Simulation summary

* surface reaction CH$_2$C(C)CH$_2$* → CH$_2$C(C)CH* + H* over η2-CuAl(001) (Al/Cu termination, b < c < a setting): harmonic transition-state theory on optB88-vdW//rev-vdW-DF2 (remark: the same calculation in rev-vdW-DF2 missed its lab check on barriers) log10 of the forward rate constant in s⁻¹ (200 °C) -5.1, log10 of the forward rate constant in s⁻¹ (300 °C) -1.9, log10 of the forward rate constant in s⁻¹ (400 °C) 0.4, log10 of the backward rate constant in s⁻¹ (300 °C, per site at unit coverages) 6.3